Computed values

ZnNiMnO4 in P4122 was studied in r²SCAN+U, where its density equals 5.69 g/cm^3 and its formation energy with respect to competing phases equals -41 meV per atom.

CoMnO2 in R-3m, no. 166 was studied in r²SCAN+U, where its density equals 5.89 g/cm^3 and its formation energy with respect to competing phases equals 17 meV per atom.

Sc2Nb5Ga3Al20 in Amm2 was studied in r2SCAN, where its density equals 4.46 g/cm^3, its formation energy with respect to competing phases equals 28 meV per atom, its cohesive energy of the solid equals 4.45 eV/atom and its electronic DOS g(EF) equals 0.18 per eV per atom.

V5O9 in P-1, no. 2 was studied in r2SCAN, where its density equals 4.38 g/cm^3, its formation energy with respect to competing phases equals 102 meV per atom, its cohesive energy of the solid equals 6.06 eV/atom and its electronic DOS g(EF) equals 0.10 per eV per atom.

Within r2SCAN, SiB6 in R-3m, no. 166 is found to have a density of 2.16 g/cm^3, a formation energy with respect to competing phases of 103 meV per atom and a cohesive energy of the solid of 5.90 eV/atom. Experimentally, SiB6 (Pnnm) has a density of 2.43 g/cm³ (theoretical density).

Ba2SbN3 in Cmc2_1, no. 36 was studied in r2SCAN, where its density equals 6.51 g/cm^3, its formation energy with respect to competing phases equals 334 meV per atom and its cohesive energy of the solid equals 3.92 eV/atom.

Sr2(AsO4)Cl in Cmce, no. 64 was studied in r2SCAN, where its density equals 4.07 g/cm^3, its formation energy with respect to competing phases equals -11 meV per atom and its cohesive energy of the solid equals 5.01 eV/atom.

Within r²SCAN+U, Ag6Mn5AuF36 in P-1, no. 2 is found to have a density of 4.79 g/cm^3 and a formation energy with respect to competing phases of 9 meV per atom.

MgHfO3 in R-3, no. 148 was studied in r2SCAN, where its density equals 7.29 g/cm^3, its formation energy with respect to competing phases equals 60 meV per atom and its cohesive energy of the solid equals 6.76 eV/atom.

YRu2B2 in Fddd, no. 70 was studied in r2SCAN, where its density equals 7.28 g/cm^3, its formation energy with respect to competing phases equals -47 meV per atom, its cohesive energy of the solid equals 6.43 eV/atom and its electronic DOS g(EF) equals 0.26 per eV per atom.

Within r2SCAN, Ce4NiSb4 in I-42m, no. 121 is found to have a density of 6.70 g/cm^3, a formation energy with respect to competing phases of 19 meV per atom, a cohesive energy of the solid of 4.65 eV/atom and an electronic DOS g(EF) of 0.49 per eV per atom.

Zr2GeAs in Cmcm, no. 63 was studied in r2SCAN, where its density equals 6.99 g/cm^3, its formation energy with respect to competing phases equals 46 meV per atom, its cohesive energy of the solid equals 5.59 eV/atom and its electronic DOS g(EF) equals 0.52 per eV per atom.